Computed values

[r2SCAN+rVV10] rearranged form of fluorinated α-Al2O3(1-102), with terminal F and bridging F, after adsorbing 3.3 HF per nm², reaction HF(g) → HF(surface, split or whole), 1.22 nm² supercell (remark: not checked against measurements; a rebuilt layer, which a real surface needn't reach): avg. reaction energy, zero to current coverage = -1.65 eV, mean ΔE_rxn from 1.6 nm⁻² up to this coverage = -1.69 eV
[DFT (PBEsol)] SiO₂ (amorphous, surface OH: 4.1 nm⁻²), band of the Si-O stretch of OH bonded to Si (mixed with the motion of the slab's own bonds; the lower in wavenumber of 2 such; one mode per cell) at the reacting site after the step O-H* + O-HfI3* → (O)2HfI2* + HI (earlier: HfI4 binds at O-H and loses I as HI), 1.5 nm² surface cell (remark: not checked against measurements; one small patch, and a learned potential made the glass; the product may have lower forms): surface-normal component of the infrared intensity per cell = 0.0 km/mol
[DFT (PBEsol)] orthorhombic NiSi [Pnma, #62], Pd randomly substituted for Ni, 12.0 defects per 100 lattice sites, i.e. 24% of the Ni sublattice: typical nearest-neighbor distance d(Pd–Pd) = 2.79 Å, typical separation of Pd from its nearest Ni neighbour = 2.72 Å, typical separation of Pd from its nearest Si neighbour = 2.37 Å, typical nearest-neighbor distance d(Ni–Ni) = 2.68 Å, typical separation of Ni from its nearest Si neighbour = 2.28 Å, typical nearest-neighbor distance d(Si–Si) = 2.63 Å
[HSE06 ΔSCF] SiO₂ on polar 4H-SiC surfaces, added F atom (bonded to 1 Si at 1.75 Å; 0.6 Å into the amorphous SiO2 from the interface at the Si face (0001) of 4H-SiC) at an O vacancy with added F (charge -1; 0.8 Å into the amorphous SiO2 from the interface at the Si face (0001) of 4H-SiC) in a stack (remark: atoms' shifts narrowly missed their lab check; one small model of the interface; the passivant doesn't stay bonded at the defect): F 1s BE (vs. 4H-SiC VBM, calibrated to one measured line) = 682.23 eV
[r2SCAN on HSE06 geometries] monoclinic HfO2 [P21/c], La on Hf's site next to W on Hf's site, charge -2, spin 3/2, about C1 symmetry, nucleus: O with 3 Hf at 2.03 to 2.13 Å, 2.86 Å from the atom with the most spin: C_Q(¹⁷O) = 2.29 MHz, spin density integrated over the atom's Voronoi cell = 0.039 electrons
[r2SCAN+rVV10//rev-vdW-DF2] reaction Co(acac)3* + H* → Co(acac)2* + Hacac* on Al/Co-terminated CoAl(110), Hacac: acetylacetone (enol), acac: acetylacetonate (remark: this method puts whole depositions too far uphill; the energy of spin polarization is rev-vdW-DF2's; the program warned about an electronic state; the slab's lower magnetic state isn't used): Δ_rE for separately adsorbed species = -0.90 eV
[rev-vdW-DF2//r2SCAN+rVV10] amorphous InGaZnO₄ with 7.7 HCl nm⁻² adsorbed on the clean surface, removal of one surface atom as InCl3(g), 1.16 nm² supercell (remark: not checked against measurements; a rebuilt layer, which a real surface needn't reach; an upper bound; one patch of a glass that a learned potential made): removal energy at the easiest site found, with any ligands taken from the surface = 3.80 eV
[r2SCAN on HSE06 geometries] cubic diamond (C), (Be_C + Al_C) complex, charge 0, spin 1/2, about Cs symmetry, nucleus: C with 4 C at 1.53 to 1.55 Å, 2.41 Å from the atom with the most spin: spin density integrated over the atom's Voronoi cell = 0.029 electrons
[detailed balance with unit sticking on r2SCAN+rVV10//rev-vdW-DF2] Ta(CH3O)5 adsorbed on N-terminated ε-TaN(10-11) (remark: the same calculation in rev-vdW-DF2 missed its lab check on binding energies; some starts fell apart, so it may be short-lived): log10 of the thermal desorption rate constant k_des in s⁻¹ at 200 °C = -31.9, log10 of the thermal desorption rate constant k_des in s⁻¹ at 300 °C = -22.5, log10 of the thermal desorption rate constant k_des in s⁻¹ at 400 °C = -15.9
[DFT (r2SCAN)] Nb2N [P-31m], Pd on Nb's site, rich limits set by the pure elements or spontaneous vacancies, ignoring other compounds (remark: not checked against measurements): solution energy of Pd under Nb-rich conditions, relative to bulk Pd = 2.34 eV, solution energy of Pd under N-rich conditions, relative to bulk Pd = 0.77 eV
[ωB97M-V//ωB97X-D3(BJ)] reactant complex of the gas-phase insertion ScCp2Cl + SiF2 → Sc(SiClF2)Cp2, S = 0 (remark: not checked against measurements): ΔH(298 K) relative to separated reactants = -99.6 kJ mol⁻¹
[DFT (r2SCAN)] In-Ga-Zn oxide (amorphous, 1:4:1 metal atomic ratio), O atom (bonded to 3 Ga; 2.69 Å from the defect) at interstitial H (charge +1; as a hydroxyl; nearest metals Ga at 2.4 Å, In at 2.7 Å, Ga at 3.0 Å, Zn at 3.1 Å and Ga at 3.4 Å) (remark: such values missed their lab check; a learned potential made the glass; the sign means little, as η is near 1): electric quadrupole coupling constant C_Q of the O-17 nucleus = 5.89 MHz, quadrupolar asymmetry parameter η_Q = 0.93
[r2SCAN+rVV10] BaTiO₃ perovskite, 2 K_Ba + 1 V_O per 8 f.u., zero-stress geometry with Cm symmetry, lowest-energy atomic arrangement found, axes chosen so that a_pc ≤ b_pc ≤ c_pc (remark: not checked against measurements): length of lattice vector a = 3.968 Å, lattice parameter b = 3.968 Å, c lattice parameter = 4.050 Å, unit-cell volume per formula unit (V/Z) = 63.78 Å^3, mean bridging-anion bond angle between neighbouring octahedra = 170.0 degrees, maximum lattice angle deviation from 90° = 0.2 degrees
[harmonic transition-state theory on RPBE//rev-vdW-DF2] reaction Sc(Me-amd)Cp2* → Sc(CH3NC(CH3)NCH2)Cp2* + H* on Sc/Si-terminated ScSi(010) (axes c < a < b), Me-amd: N,N'-dimethylacetamidinate (remark: further bonds break past the saddle): log10 of the reactive uptake coefficient per gas-surface collision at T = 300 °C = -17.7
[hybrid DFT (HSE06)] wurtzite AlN, (Li_Al + Ge_Al) complex, charge 0, spin 1/2, about Cs symmetry, nucleus: N with 3 Al at 1.89 Å and 1 Li at 2.33 Å, with the most spin: spin-up minus spin-down p occupation in the atom's PAW sphere = 0.490 electrons
[a mean-field microkinetic model on r2SCAN+rVV10//rev-vdW-DF2 (worse than guessing on published processes)] plasma-free ALD of Co on Co(0001) from Co(C5H5)2 with sequential O₂ and NH₃ pulses, doses: 10 Pa for 2 s then 100 Pa for 10 s then 100 Pa for 10 s, with 5 s purges (remark: this model missed its lab check; the model has no sink for the precursor's carbon, so any that stays limits growth; self-limited growth): net GPC (Co, 400 °C) = 1.9 atoms/nm²
[HSE06 on r2SCAN geometries] amorphous ternary oxide containing indium and zinc in a mole ratio of 1 to 5, Zn atom (with a share of the trapped electrons; neighbours O at 2.01, 2.07 and 2.09 Å; nearest metal Zn at 2.61 Å; 1.6 Å from the defect) at an O vacancy (charge 0; the missing O was bonded to 4 Zn; nearest metals Zn at 1.6 Å, Zn at 1.7 Å, Zn at 1.8 Å, Zn at 2.0 Å and Zn at 3.4 Å) (remark: such values missed their lab check; a learned potential made the glass): ⁶⁷Zn NMR quadrupolar coupling parameter C_Q = -12.7 MHz, quadrupolar asymmetry parameter η_Q = 0.21
[DFT (r2SCAN)] cubic InP [F4̄3m, #216], Fe_In at the P core of the 30° Shockley partial dislocation, Burgers vector 1/6⟨112⟩, line along ⟨110⟩, glide plane (111), core structure: glide set, with its core atoms paired along the line, one defect per 16.7 Å of line (remark: this method missed its lab check in Si; includes the potential of a charged line, which depends on the cell): binding energy to the dislocation (positive = attractive) at a Fermi level 0.49 eV above the VBM = 0.17 eV, binding energy to the dislocation (positive = attractive) at a Fermi level 0.99 eV above the VBM = 0.31 eV
[r2SCAN on r2SCAN+rVV10 geometries] hydroxylated monoclinic ZrO₂(001) surface (7.5 bridging OH/nm²), surface O atom (bonded to 2 Zr, and to Al of the adsorbate; 0.2 Å below the adsorbate-free surface's top heavy atom) beside the adsorbed product of the step O-H* + AlMe2Cl → O-AlMeCl* + CH4, coverage = 0.93/nm2 (remark: the product may have lower forms): ground-state q_Bader(O) = -1.41 e, O Bader charge (core-hole state, incl. hole charge) = -0.85 e
[DD-PBE0 on HSE06 geometries] 4H-SiC [P6₃mc, #186], (Oᵢ + Sc_Si) complex, 4H polytype, charge +1, spin 1, on the quasi-cubic site of Si, about C1 symmetry, nucleus: Si with 4 C at 1.85 to 1.88 Å, 3.76 Å from the atom with the most spin (remark: the ground state is unsure; the isotropic part lacks core polarization): Si-29 contact hyperfine constant = 10.6 MHz, b(²⁹Si) (A∥ = a + 2b) = -0.58 MHz
[r2SCAN on HSE06 geometries] zircon-type HfSiO₄, (Hᵢ + Al_Si) complex, charge -1, spin 1/2, about C1 symmetry, nucleus: O with 1 Si at 1.64 Å and 2 Hf at 2.10 to 2.32 Å, 1.92 Å from the atom with the most spin (remark: this charge is never the stable one; in a test radical the isotropic part was over 25% off the all-electron value): isotropic ¹⁷O hyperfine constant A_iso = -62.0 MHz, anisotropic part b of the ¹⁷O hyperfine interaction (A∥ = a_iso + 2b) = -21.3 MHz
[LAK on r2SCAN geometries] In-Ga-Zn oxide (amorphous, 2:1:1 metal atomic ratio), Zn atom (bonded to 4 O; 2.72 Å from the defect) at interstitial H (charge -1; as H on metal; nearest metals Ga at 1.6 Å, In at 2.6 Å, Ga at 2.7 Å, Zn at 2.7 Å and Ga at 2.8 Å) (remark: such values missed their lab check; a learned potential made the glass; usually not the lowest form at this charge): ⁶⁷Zn NMR quadrupolar coupling parameter C_Q = 30.2 MHz
[r2SCAN+rVV10 with PBEsol's Born charges and ε∞] Zn-substituted BaZrO₃ perovskite (1 Zn replacing Zr, 1 O vacancy, 8-f.u. cell), T = 0 K, single domain, strain fixed at the zero-stress geometry, most favorable configuration found, SG Cm, pseudocubic a ≤ b ≤ c (remark: this method missed its lab check; the cell is polar, so this may be a frozen ferroelectric's response; its symmetry isn't settled): mean static relative permittivity = 41.8, lower bound on the static permittivity along a = 37, lower bound on the static permittivity along b = 37, static k value in the c direction = 42.0
[r2SCAN + harmonic transition-state theory] cubic VC [Fm3̄m, #225], Fᵢ diffusion, lowest-energy state has F occupying a C site with that C displaced, F₂ partial pressure 1 bar, assuming dilute solution and no compound (remark: not checked against measurements; run without spin, though r2SCAN would give the crystal moments; the small cell strains the saddle, raising its energy; a lower path may have been missed): log₁₀ of the permeability Φ (atoms m⁻¹ s⁻¹) at 100 °C = -33.9, log₁₀ of the permeability Φ (atoms m⁻¹ s⁻¹) at 400 °C = -10.2, log₁₀ of the permeability Φ (atoms m⁻¹ s⁻¹) at 800 °C = 0.9
[HISS] V_O–2F complex near the Al₂O₃/Ga-terminated GaAs(001) interface, 0.1 Å into the amorphous Al2O3 from interface 1, the upper cation-terminated (001) face of GaAs against Al2O3 (remark: one site in one model; includes a wider rearrangement of the stack; a lower structure may be missing; not checked against measurements): energy to remove 2 F atoms to the free-atom limit, Fermi level at the top of the GaAs valence band = 7.15 eV, binding energy w.r.t. 2 gas-phase F atoms (positive when bound), mid-gap Fermi level of GaAs = 8.77 eV
[r2SCAN ΔSCF on r2SCAN+rVV10 geometries] Si(100)-(2×1), with one OH and one H on each dimer, and every OH on the same side of the row, Cl atom (bonded to Nb; Cl-Nb 2.27 Å) of intact adsorbed NbCl5, coverage 0.85 per nm² (remark: not checked against measurements; the surface is metastable, as it has a lower form): initial-state contribution to the Cl 2p3/2 core-level shift relative to Cl bonded to Nb in gaseous NbCl₅, a mean over 5 such atoms = -0.57 eV
[RPBE] interstitial B at the (114)[1-10] symmetric tilt grain boundary in C11b MoSi2, one solute atom per 0.81 nm² (remark: not checked against measurements): most negative segregation energy from an interstitial site in bulk MoSi₂ (negative if segregation is favoured) = -1.38 eV
[RPBE] threefold-coordinated Ga with a dangling bond, bonded to two As and one O, near the interface of Al₂O₃ on the cation-terminated In₀.₅Ga₀.₅As(001) surface, 0.5 Å into the In0.5Ga0.5As from interface 2, the lower cation-terminated (001) face of In0.5Ga0.5As against Al2O3, total charge 0, reaction: Ga• + H2S → Ga-SH + H (remark: one path at one site in one model; the released atom ends up bonded, not free; the end is hardly a minimum; not checked against measurements): E_FS relative to neutral DB + H₂S(g) = 1.73 eV
[PBE0-D3(BJ)//ωB97X-D3(BJ)] gaseous P(SiMe3)Cl2, name: dichloro(trimethylsilyl)phosphine (remark: not checked against measurements): IE_v = 8.56 eV, adiabatic ionization energy = 7.96 eV, adiabatic electron affinity E_ea = 1.29 eV, anion VDE = 3.21 eV
[DFT (r2SCAN)] amorphous Ga-Zn oxide (Ga:Zn = 1:2), O atom (bonded to 1 Ga and 3 Zn; 2.51 Å from the defect) at interstitial H (charge +1; as a hydroxyl; nearest metals Zn at 2.5 Å, Zn at 2.5 Å, Zn at 2.5 Å, Zn at 2.8 Å and Zn at 2.8 Å) (remark: not checked against measurements; a learned potential made the glass; without the cell's charged background, about 0.2 eV higher per unit of positive charge; with the core hole its sign may differ): O 1s binding energy shift without final-state effects, relative to the O average in the defect-free film = 0.33 eV, O 1s binding energy shift in the initial-state approximation, relative to the same atom without the defect = 0.07 eV
[rev-vdW-DF2 on r2SCAN+rVV10 geometries] a-TiSi₂O₆, reaction Ti-O + NH3 → Ti-NH2 + H-O of one molecule with one Ti-O bond, for one representative 1.79 Å Ti–O bond, attacked Ti coordinated by 5 O, leaving O by 2 Ti, Ti–O–Ti angle 120° (remark: barely checked against measurements; a learned potential made the glass; other bonds change too; probably about 0.2 eV too low, to judge by coupled cluster on molecules; the search is unsure in glasses with a metal; the attacked bond doesn't fully break; a higher saddle may lie on the way): E_a (from the molecule's lowest state next to the bond) = 1.70 eV
[RPBE ΔSCF on r2SCAN+rVV10 geometries] clean TiN(100) slab, O atom (in CO; bonded to C) of the adsorbed product of the step CoCp(CO)2 → Co(C5H5)(CO)* + CO*, coverage = 0.86/nm2 (remark: its lab check passed, but had no case like this; the product may have lower forms): O 1s core-level binding energy relative to E_F (calibrated against one experimental peak) = 532.98 eV